compound, case, method, remark, "difference of the In 3d binding energy from that of gaseous InCl3 (the solid's counted from the valence band maximum of Si, and the gas's from the vacuum level) [eV]"
SiO2 on Si(001), added In atom (bonded to 1 H at 1.98 Å and 3 Si at 2.50 to 2.53 Å; 3.9 Å into the Si from the interface) at In on Si's site with added H (charge 0; 3.2 Å into the Si from the interface) in a stack, HSE06 ΔSCF, atoms' shifts narrowly missed their lab check; one small model of the interface, -9.72